compound & space group & system & method & remark & result \\
\hline
tetragonal BaLuTe2H & P4/mmm & in the BaLuTe2F lattice & rSCAN & - & computed smallest direct gap 1.249 eV \\
tetragonal Ti3MoRu2 & P4/mmm & - & GAM & - & formation energy -0.46 eV per atom \\
hexagonal ZrNbC2 & P-6m2 & P = 5 GPa & mBEEF & - & density of states within about 0.2 eV of the Fermi level 0.475 states/eV per atom; mean Fermi velocity 4.745 10⁵ m/s \\
cubic BeHg3S4 & P-43m & - & PET-MAD-S 1.6 (machine-learned potential) & - & lowest optical phonon at the zone centre (negative if imaginary) 27.34 cm⁻¹ \\
Hf2GeAs3 & P-4m2 & - & WC & - & density of states within about 0.2 eV of the Fermi level 0.323 states/eV per atom \\
Pd5GeP & P4/mmm & - & vdW-DF3-opt2 & - & density of states within about 0.2 eV of the Fermi level 0.444 states/eV per atom \\
double perovskite Ca2LaTaO6 & - & - & GGA-PBEsol & - & formation energy -3.21 eV per atom \\
monoclinic TaMn2S6 & C2/m & spin-restricted & MS-PBEl & doubtful: it includes the strain energy of another functional's geometry & energy relative to the ferromagnetic start 1210 meV per Mn atom \\